Simulation summary

When Co–Fe–B metallic glass (65 at.% Co, 25 at.% Fe and 10 at.% B) is calculated with r²SCAN (remark: a learned potential made the glass; some cells are partly ordered), the harmonic heat capacity (100 K) is 0.231 J/(g K), the harmonic heat capacity (150 K) is 0.319 J/(g K), the harmonic heat capacity (200 K) is 0.368 J/(g K), the harmonic heat capacity (250 K) is 0.397 J/(g K), the harmonic heat capacity (300 K) is 0.416 J/(g K) and the harmonic heat capacity (400 K) is 0.436 J/(g K).